{"compound": "scission of surface-bound CCCHCHCCC into surface-bound CCHCHCC and C2 on Mo(110)", "method": "r²SCAN+rVV10//rev-vdW-DF2", "remark": "the same calculation in rev-vdW-DF2 missed its lab check; the saddle has no imaginary mode on a rigid slab", "activation barrier from the adsorbed reactant [eV]": 1.12}
{"compound": "reaction Ru(acac)2(CO)2* → Ru(CH3C(O)CHC(CH2)O)(acac)(CO)2* + H* on Ru(0001) precovered with 5.0 H per nm²", "system": "1.59 nm² cell, acac: acetylacetonate", "method": "r²SCAN+rVV10//rev-vdW-DF2", "remark": "the same calculation in rev-vdW-DF2 missed its lab check on clean surfaces' barriers; the search may have missed a lower arrangement of the layer; the top lies below the separated reactants or products", "activation barrier from the adsorbed reactant [eV]": -0.02, "energy of the transition state less that on the clean surface, both relative to the gas [eV]": 0.20}